crystal; case; method; remark; binding energy Eb of the fluorine 1s level with respect to the vacuum level of the surface without adsorbates (calibrated to one measured line) [eV]
hydroxyl-covered monoclinic HfO2(001) with a bridging OH density of 7.6 × 10¹⁴ cm⁻²; "F atom (bonded to H, and to Hf of the surface; donating an H bond to O) of intact adsorbed HF, adsorbed at a surface density of 0.95 × 10¹⁴ per cm²"; PBEsol ΔSCF on r2SCAN+rVV10 geometries; "its lab check passed, but had no case like this; at best metastable, as a reacted form is lower"; 691.19